Computed values

crystal & system & theory & remark & result \\
\hline
SiMe4 adsorbed on dried amorphous SiO2, with strained, exposed Si and 1.4 free OH per nm² & coverage 0.69 per nm², intact & r2SCAN+rVV10 & one small patch, and a learned potential made the glass; the surface is metastable, as it has a lower form & energy cost of deforming the surface to its adsorbed geometry 0.01 eV; molecular deformation energy on adsorption 0.02 eV; interaction energy of the strained adsorbate and surface in the distortion/interaction analysis -0.50 eV; nonlocal vdW term of the adsorption energy -0.40 eV \\
AlMeCl2 adsorbed on Si0.5Ge0.5(100)-(2×1), with one H on each dimer atom & coverage 0.82 per nm², intact & r2SCAN+rVV10 & one random arrangement of the alloy & energy cost of deforming the surface to its adsorbed geometry 0.11 eV; molecular deformation energy on adsorption 0.18 eV; interaction energy of the strained adsorbate and surface in the distortion/interaction analysis -1.04 eV; nonlocal vdW term of the adsorption energy -0.32 eV \\
SiHMe3 adsorbed on bare TiN(100) & coverage 0.86 per nm², intact & r2SCAN+rVV10 & - & energy cost of deforming the surface to its adsorbed geometry 0.02 eV; molecular deformation energy on adsorption 0.06 eV; interaction energy of the strained adsorbate and surface in the distortion/interaction analysis -0.81 eV; nonlocal vdW term of the adsorption energy -0.39 eV \\
Ru(EtCp)2 adsorbed on bare Rh(111) & coverage 1.01 per nm², intact & r2SCAN+rVV10 & partly dissociated, with a bond stretched by over 18% & energy cost of deforming the surface to its adsorbed geometry 0.47 eV; molecular deformation energy on adsorption 5.47 eV; interaction energy of the strained adsorbate and surface in the distortion/interaction analysis -8.05 eV; nonlocal vdW term of the adsorption energy -1.47 eV \\
SiCl4 adsorbed on AlN(0001) with NH2 on 3/4 of the top Al atoms and NH3 on the remaining 1/4 & coverage 1.00 per nm², intact & r2SCAN+rVV10 & the slab has an unscreened polarization field; at best metastable, as a reacted form is lower in r2SCAN+rVV10 & energy cost of deforming the surface to its adsorbed geometry 0.00 eV; molecular deformation energy on adsorption 0.00 eV; interaction energy of the strained adsorbate and surface in the distortion/interaction analysis -0.40 eV; nonlocal vdW term of the adsorption energy -0.28 eV; ZPE change on adsorption 0.01 eV; highest-frequency harmonic mode of the adsorbate 616 1/cm \\
H2O adsorbed on GaN(0001), with OH on three in four of the top Ga atoms and H2O on the rest & coverage 0.95 per nm², intact & r2SCAN+rVV10 & the slab has an unscreened polarization field; the surface is metastable, as it has a lower form; a bond of the surface opens & energy cost of deforming the surface to its adsorbed geometry 0.85 eV; molecular deformation energy on adsorption 0.06 eV; interaction energy of the strained adsorbate and surface in the distortion/interaction analysis -1.73 eV; nonlocal vdW term of the adsorption energy -0.11 eV; ZPE change on adsorption 0.14 eV; highest-frequency harmonic mode of the adsorbate 3300 1/cm \\
TiCl4 adsorbed on chlorinated α-Al2O3(0001), with 5.1 terminal Cl and 5.1 bridging OH per nm² & coverage 0.73 per nm², intact & r2SCAN+rVV10 & - & energy cost of deforming the surface to its adsorbed geometry 0.00 eV; molecular deformation energy on adsorption 0.00 eV; interaction energy of the strained adsorbate and surface in the distortion/interaction analysis -0.26 eV; nonlocal vdW term of the adsorption energy -0.20 eV; ZPE change on adsorption 0.01 eV; highest-frequency harmonic mode of the adsorbate 505 1/cm \\
O3 adsorbate on the clean (100) surface of copper & coverage 0.99 per nm², intact & r2SCAN+rVV10 & at best metastable, as a reacted form is lower in r2SCAN+rVV10 & energy cost of deforming the surface to its adsorbed geometry 0.15 eV; molecular deformation energy on adsorption 1.24 eV; interaction energy of the strained adsorbate and surface in the distortion/interaction analysis -5.09 eV; nonlocal vdW term of the adsorption energy -0.23 eV; ZPE change on adsorption 0.03 eV; highest-frequency harmonic mode of the adsorbate 820 1/cm \\
HfCp(NMe2)3 adsorbed on hydroxylated monoclinic HfO2(-111), with 2.3 terminal OH and 2.3 bridging OH per nm² & coverage 0.76 per nm², intact & r2SCAN+rVV10 & - & energy cost of deforming the surface to its adsorbed geometry 0.46 eV; molecular deformation energy on adsorption 0.99 eV; interaction energy of the strained adsorbate and surface in the distortion/interaction analysis -2.86 eV; nonlocal vdW term of the adsorption energy -0.90 eV \\
acetic acid adsorbed on Ru(0001), with a quarter layer of O in hcp hollows (2×2) & coverage 0.99 per nm², intact & r2SCAN+rVV10 & - & energy cost of deforming the surface to its adsorbed geometry 0.06 eV; molecular deformation energy on adsorption 0.18 eV; interaction energy of the strained adsorbate and surface in the distortion/interaction analysis -1.62 eV; nonlocal vdW term of the adsorption energy -0.32 eV \\
NF3 on free-standing graphene & coverage 0.77 per nm², intact & r2SCAN+rVV10 & - & energy cost of deforming the surface to its adsorbed geometry 0.00 eV; molecular deformation energy on adsorption 0.00 eV; interaction energy of the strained adsorbate and surface in the distortion/interaction analysis -0.21 eV; nonlocal vdW term of the adsorption energy -0.14 eV; ZPE change on adsorption 0.01 eV; highest-frequency harmonic mode of the adsorbate 1041 1/cm \\
ZnMe2 adsorbed on bare β-Ga2O3(010) & coverage 0.73 per nm², intact & r2SCAN+rVV10 & the surface is metastable, as it has a lower form; at best metastable, as a reacted form is lower in r2SCAN+rVV10 & energy cost of deforming the surface to its adsorbed geometry 1.20 eV; molecular deformation energy on adsorption 1.77 eV; interaction energy of the strained adsorbate and surface in the distortion/interaction analysis -5.20 eV; nonlocal vdW term of the adsorption energy -0.39 eV \\